DFT results

According to DFT (PBEsol), C on Ga's site in zinc-blende GaSb [F-43m] (charge +1) has a nearest-neighbor C–Sb distance (4 Sb atoms) of 2.31 Å.